Simulation summary

6R-CaSi2 (R-3m), neutral Si vacancy (site 1 of 2), 24-atom cell, Ca-rich by r²SCAN => formation energy 0.35 eV
α-Al2O3 by PBE0@PBE => calculated widest gap in the density of states around EF 8.403 eV, calculated occupied-unoccupied gap 8.403 eV [experiment: band gap = 8.8 eV (α, direct)]